Simulation summary

Formula; Space group; Method; Result; experiment
rhombohedral cesium gold phosphide Cs5AuP2; R-3m; r²SCAN+rVV10; compression modulus 21 GPa; -
tetragonal chromium tungsten fluoride CrWF6; I4/m; r²SCAN+U; E_f -2.75 eV/atom; -
rhombohedral sodium gold thallium arsenide Na2Au3TlAs2; R-3m; r²SCAN; total magnetic moment per atom 0.00 Bohr magnetons per atom; -
cubic thallium fluoride TlF; P213; PBE; E_f -1.71 eV/atom; TlF (Pbcm): formation enthalpy -324.7 kJ/mol (298 K)
orthorhombic calcium manganese boride CaMn2B6; Immm; r²SCAN; total magnetic moment per atom 0.00 Bohr magnetons per atom; -
orthorhombic potassium iodide KI3; Pnma; r²SCAN+rVV10; total magnetic moment per atom 0.00 Bohr magnetons per atom; -
triclinic manganese iron oxide Mn2FeO6; P1; r²SCAN+U; "density 4.86 g cm⁻³; energy above the convex hull of competing phases 79 meV per atom"; -
tetragonal intermetallic Hf2Ir2Zn; P4/mbm; PBE; total magnetic moment per atom 0.00 Bohr magnetons per atom; -